Simulation summary

* anti-NiAs-type NbN, -1% uniaxial strain along [0001]: DFT-LDA near-Fermi-level density of states (DOS, window half-width ≈ 0.2 eV) 0.205 states/eV per atom, Fermi-surface average of v_F 5.041 10⁵ m/s, energy relative to the unstrained structure 2.033 meV atom⁻¹, uniaxial stress σ (positive in tension) -6.186 GPa